DFT results

Rb3FeSe4 (C2) by r²SCAN+rVV10 shifted to the HSE06 gap → computed onset above band gap 0.04 eV, onset of direct absorption at 10 per μm 2.19 eV, direct absorption at 589 nm 6.4 per μm, efficiency of an ideal solar cell 0.5 μm thick by direct absorption 26.8 %